{"formula": "cubic K2AgMnF6", "sg": "Fm-3m, cubic", "xc": "DFT-PBEsol", "E_form [eV atom⁻¹]": -2.32}
{"formula": "rhombohedral ScAl3O6", "sg": "R3, rhombohedral", "xc": "revPBE", "remark": "doubtful: it includes the strain energy of another functional's geometry", "E_form [eV atom⁻¹]": -2.99}
{"formula": "hexagonal Pd4InGa", "sg": "P-6m2, hexagonal", "xc": "MACE-MPA-0 (machine-learned potential)", "E_form [eV atom⁻¹]": -0.51}
{"formula": "Li4Cl3Br", "sg": "Cmmm", "xc": "PET-OMAD-S (machine-learned potential)", "E_form [eV atom⁻¹]": -1.81}
{"formula": "Ag4Cl3Br", "sg": "P4/mmm", "xc": "PW91", "remark": "doubtful: it includes the strain energy of another functional's geometry", "E_form [eV atom⁻¹]": -0.49}
{"formula": "orthorhombic Ta2SiGe", "sg": "Immm, orthorhombic", "xc": "DFT-PBE", "E_form [eV atom⁻¹]": -0.14}
{"formula": "Au2CoSn", "sg": "Fm-3m", "xc": "MACE-MPA-0 (machine-learned potential)", "E_form [eV atom⁻¹]": 0.21}
{"formula": "rhombohedral In4NP2As", "sg": "R3m, rhombohedral", "xc": "DFT-PBEsol", "E_form [eV atom⁻¹]": -0.02}
{"formula": "Hf3NbC4", "sg": "Pm-3m", "xc": "PET-OMat-S (machine-learned potential)", "E_form [eV atom⁻¹]": -0.90}
{"formula": "trigonal Sn3Si5", "sg": "P3m1, trigonal", "xc": "SCAN", "remark": "doubtful: it includes the strain energy of another functional's geometry", "E_form [eV atom⁻¹]": 0.22}
{"formula": "Ir3AlPb2I2", "sg": "Imm2", "xc": "DFT (LDA)", "E_form [eV atom⁻¹]": 0.08}
{"formula": "orthorhombic WMoSe4", "sg": "Pmn21, orthorhombic", "xc": "DFT (r2SCAN)", "remark": "doubtful: it includes the strain energy of another functional's geometry", "E_form [eV atom⁻¹]": -0.56}
{"formula": "monoclinic Zn4SSe2Te", "sg": "Pm, monoclinic", "xc": "PET-OMat-S+D3(BJ) (machine-learned potential)", "E_form [eV atom⁻¹]": -0.62}
{"formula": "tetragonal SrCaW2S6", "sg": "P4/mmm, tetragonal", "xc": "DFT-PBE", "remark": "doubtful: it includes the strain energy of another functional's geometry", "E_form [eV atom⁻¹]": -0.93}
{"formula": "rhombohedral Y2PbTiO6", "sg": "R32, rhombohedral", "xc": "optB88-vdW", "E_form [eV atom⁻¹]": -3.03}
{"formula": "HfSeTe", "case": "2D slab", "xc": "DFT-PBEsol", "E_form [eV atom⁻¹]": -1.04}
{"formula": "trigonal TiZr2O6", "sg": "P-3m1, trigonal", "xc": "DFT (r2SCAN)", "E_form [eV atom⁻¹]": -3.46}
{"formula": "tetragonal MoTi3Nb2N6", "sg": "P4/mmm, tetragonal", "xc": "rev-vdW-DF2", "remark": "doubtful: it includes the strain energy of another functional's geometry", "E_form [eV atom⁻¹]": -1.35}
{"formula": "trigonal TaMo2CrN4", "sg": "P3m1, trigonal", "xc": "DFT-PBEsol", "remark": "doubtful", "E_form [eV atom⁻¹]": -0.80}
{"formula": "trigonal GaAl3N4", "sg": "P3m1, trigonal", "xc": "DFT-PBE", "E_form [eV atom⁻¹]": -1.17}
{"formula": "fluorite-type SiO2", "sg": "Fm-3m, cubic", "xc": "DFT (LDA)", "E_form [eV atom⁻¹]": -2.13, "expt.": "SiO2 (alpha, P3121): formation enthalpy -910.94 kJ/mol (298 K)"}
{"formula": "hexagonal SrW6O18", "sg": "P6/mmm, hexagonal", "xc": "DFT (r2SCAN)", "remark": "doubtful: it includes the strain energy of another functional's geometry", "E_form [eV atom⁻¹]": -2.37}
{"formula": "monoclinic ZrPtS4", "sg": "P2/m, monoclinic", "xc": "PET-MAD-S 1.6+D3(BJ) (machine-learned potential)", "E_form [eV atom⁻¹]": -1.11}
{"formula": "cubic Er6Fe16Si7", "sg": "Fm-3m, cubic", "xc": "DFT-PBE", "E_form [eV atom⁻¹]": -0.42}